Within MACE-MPA-0 (machine-learned potential), Ga4AlP4Sb in Imm2 (-3% biaxial strain in the (001) plane, other dimensions held) is found to have a strain-induced change in total energy of 21.68 meV/atom and an average in-plane normal stress (+ tensile, − compressive) of -5.482 GPa.

Within DFT-r2SCAN, cubic ordered NiSn$_{1.25}$Ge$_{0.75}$ in P$\bar{4}$3m, No. 215 (+1.6% axial strain in the [001] direction) is found to have a strain-induced change in total energy of 1.780 meV/atom and a uniaxial stress σ (positive in tension) of 1.993 GPa.

Sr2Sb2O7 in Imma (-2.4% biaxial strain in the (001) plane) was studied in MACE-MPA-0 (machine-learned potential), where its strain-induced change in total energy equals 14.97 meV/atom and its average in-plane normal stress (+ tensile, − compressive) equals -7.373 GPa.

Cd2Zn2Se3Te in Pm (+4.5% shear strain between [001] and [010]) was studied in PET-OMAD-S (machine-learned potential), where its strain-induced change in total energy equals 2.852 meV/atom and its shearing stress (τ) equals 0.775 GPa.

thortveitite-type indium germanate (+1% biaxial strain parallel to (001)) was studied in vdW-DF, where its strain-induced change in total energy equals 1.251 meV/atom and its average in-plane normal stress (+ tensile, − compressive) equals 1.428 GPa.

Within DFT-r2SCAN, orthorhombic indium vanadate in Cmcm, No. 63 (+1.5% shear deformation between [010] and [001]) is found to have a strain-induced change in total energy of 0.466 meV/atom and a shearing stress (τ) of 0.734 GPa.

Within DFT (LDA), MgZn4SSe4 in I-4m2 (+2% uniaxial strain along [001], other dimensions held) is found to have a strain-induced change in total energy of 2.483 meV/atom and a uniaxial stress σ (positive in tension) of 1.762 GPa.

Y4Se3SCl4 in Fmm2 (+1.5% shear strain between [100] and [001]) was studied in PET-MAD-S 1.6+D3(BJ) (machine-learned potential), where its strain-induced change in total energy equals 0.127 meV/atom and its shearing stress (τ) equals 0.101 GPa.

Within r2SCAN+D3(BJ), monoclinic Pt1 S2 Se2 Sn1 in C2/m, No. 12 (uniaxial ε_[001] = +1.6%, ε$_⊥$ = 0) is found to have a strain-induced change in total energy of 2.581 meV/atom and a uniaxial stress σ (positive in tension) of 2.202 GPa.

AlB7N8 in P3m1 (-1% biaxial strain in the (0001) plane) was studied in GFN1-xTB (tight binding), where its strain-induced change in total energy equals 3.495 meV/atom and its average in-plane normal stress (+ tensile, − compressive) equals -8.743 GPa.

hexagonal zirconium dialuminide in P6/mmm, No. 191 (-4.5% axial strain in the [1$\bar{1}$00] direction) was studied in PET-MAD-S 1.6 (machine-learned potential), where its strain-induced change in total energy equals 20.48 meV/atom and its uniaxial stress σ (positive in tension) equals -8.557 GPa.

orthorhombic Ba2 O5 Tl2 in Ima2, No. 46 ((001) in-plane biaxial strain of +2.4%, no out-of-plane cell relaxation) was studied in PET-MAD-S 1.6 (machine-learned potential), where its strain-induced change in total energy equals 12.60 meV/atom and its average in-plane normal stress (+ tensile, − compressive) equals 4.338 GPa.

TaNbSi2C4 in P3m1 (-4.5% biaxial strain in the (10-10) plane, other dimensions held) was studied in DFT-PBEsol, where its strain-induced change in total energy equals 84.53 meV/atom and its average in-plane normal stress (+ tensile, − compressive) equals -27.18 GPa.

trigonal ordered Zn$_{0.5}$Hg$_{0.5}$Se$_{0.25}$Te$_{0.75}$ in P3m1, No. 156 (-2.4% biaxial strain parallel to (10$\bar{1}$0)) was studied in DFT-r2SCAN, where its strain-induced change in total energy equals 8.364 meV/atom and its average in-plane normal stress (+ tensile, − compressive) equals -1.876 GPa.

Within mBEEF, TiSi3C4 in Amm2 (-2% biaxial strain in the (001) plane) is found to have a strain-induced change in total energy of 10.41 meV/atom and an average in-plane normal stress (+ tensile, − compressive) of -7.772 GPa.

Within MACE-MPA-0 (machine-learned potential), orthorhombic Cr1 Hf2 N3 in Immm, No. 71 (+0.75% biaxial strain parallel to (001)) is found to have a strain-induced change in total energy of 1.401 meV/atom and an average in-plane normal stress (+ tensile, − compressive) of 2.767 GPa.

Within DFT-r2SCAN, tetragonal niobium nitride in I4$_1$md, No. 109 (+2.4% biaxial strain parallel to (001)) is found to have a strain-induced change in total energy of 29.68 meV/atom and an average in-plane normal stress (+ tensile, − compressive) of 17.56 GPa.

Within PET-MAD-S 1.6 (machine-learned potential), AgCuTl2S4 in I-42m (+1.2% biaxial strain in the (001) plane) is found to have a strain-induced change in total energy of 1.023 meV/atom and an average in-plane normal stress (+ tensile, − compressive) of 0.575 GPa.

Within PET-OMat-S (machine-learned potential), trigonal Al2 As2 In1 N1 in P3m1, No. 156 (-1.5% biaxial strain parallel to (0001)) is found to have a strain-induced change in total energy of 5.017 meV/atom and an average in-plane normal stress (+ tensile, − compressive) of -2.620 GPa.

Within PET-MAD-S 1.6 (machine-learned potential), rhombohedral aluminum carbide (uniaxial ε_[11$\bar{2}$0] = +3%, ε$_⊥$ = 0) is found to have a strain-induced change in total energy of 9.473 meV/atom and a uniaxial stress σ (positive in tension) of 8.557 GPa.

cubic Mg6 O8 Ti1 in Fm$\bar{3}$m, No. 225 (+0.75% axial strain in the [001] direction) was studied in DFT-r2SCAN, where its strain-induced change in total energy equals 0.365 meV/atom and its uniaxial stress σ (positive in tension) equals 1.550 GPa.

Within PET-OMat-S (machine-learned potential), trigonal ordered Sn$_{0.25}$Si$_{0.25}$Ge$_{0.5}$ in P3m1, No. 156 (+4.5% axial strain in the [1$\bar{1}$00] direction) is found to have a strain-induced change in total energy of 13.67 meV/atom and a uniaxial stress σ (positive in tension) of 3.786 GPa.

tetragonal Ag2 Mg1 S4 Sn1 in P$\bar{4}$2m, No. 111 (-3% biaxial strain parallel to (001)) was studied in PET-OMat-S (machine-learned potential), where its strain-induced change in total energy equals 7.177 meV/atom and its average in-plane normal stress (+ tensile, − compressive) equals -1.609 GPa.

Within r2SCAN+D3(BJ), chalcopyrite ZnGeAs2 in I-42d (+1.2% biaxial strain in the (110) plane) is found to have a strain-induced change in total energy of 3.084 meV/atom and an average in-plane normal stress (+ tensile, − compressive) of 1.830 GPa.